First-principles data

We ran HSE06 on Y in an interstitial position in c-Si (spin-polarized, total moment 1 μB at charge state +2 and 2 μB at charge state +1) (remark: the spin is unsure) and found that its ΔQ (+2/+1) is 0.89 amu^½ Å and its largest shift in atomic position between the relaxed +2 and +1 charge states is 0.06 Å. We ran optB88-vdW//rev-vdW-DF2 on the decomposition SiH₂I₂* → SiHI₂* + H* over Ni-terminated δ-Ni₂Si(100), indexed with b < a < c (remark: the same calculation in rev-vdW-DF2 missed its lab check; it probably has a faster way to split) and found that its TS energy vs. gas-phase reactant is -2.28 eV.